The Ti-B pair (Ti on Cu's site and interstitial B) in Cu (Fm-3m) (108-site supercell, 2.59 Å apart, sharing 3 host neighbours, B beside 6 Cu) was studied in RPBE on rescaled r2SCAN geometries (remark: not checked against measurements; the lone B has another site of nearly the same energy), where its binding energy Eb (positive values indicate an attractive interaction) equals 0.244 eV.